First-principles data

Within rev-vdW-DF2, monoclinic Ca₃Ag₂Zn in C2/m is found to have a density of states within about 0.4 eV of the Fermi level of 0.696 states/eV per atom.